[r²SCAN+rVV10] InSb2Se (No. 12): Fermi-level DOS including spin-orbit effects = 0.02 per eV per atom
[r²SCAN+rVV10] Ga2CaTe4 (No. 66): largest phonon frequency in the Brillouin zone = 242 cm^-1, average phonon frequency ⟨ω⟩ = 120 cm^-1, Debye temperature from the first moment of the phonon density of states = 231 K, maximum phonon gap = 10 cm^-1, vibrational zero-point energy = 22.4 meV atom⁻¹, constant-volume specific heat capacity at 298 K = 0.244 J g⁻¹ K⁻¹
[r2SCAN] Tm2SrO4 (No. 62), 300 K: cutoff frequency for 50% of the phonon heat transport in 100 nm grains = 86 cm^-1, cutoff frequency for 90% of the phonon heat transport in 100 nm grains = 163 cm^-1
[r²SCAN+SOC] Pt4TiHf2Sb4 (No. 121), electron carriers (remark: The undoped crystal's own electrons and holes change the coefficient by 10 μV/K or more up to 10¹⁸ per cm³ at 900 K, and the second set's often at heavier doping and lower temperature too. Those values hang on the gap, and on giving electrons and holes the same relaxation time. HSE06 gives these bands a gap of 1.19 eV): thermopower S with 1e+18 carriers/cm³ at 900 K = -344 μV/K, thermopower S with 1e+19 carriers/cm³ at 900 K = -490 μV/K, thermopower S with 1e+20 carriers/cm³ at 900 K = -316 μV/K, thermopower S with 1e+21 carriers/cm³ at 900 K = -179 μV/K